BaAuAlGe2 [I4mm] | r²SCAN | resistivity from phonons at 300 K (in the basal plane): 12.75 μΩ cm | resistivity from phonons at 300 K (along c): 25.24 μΩ cm | electron-phonon coupling constant λ: 0.396 | electrons' mean free path at 300 K: 10.61 nm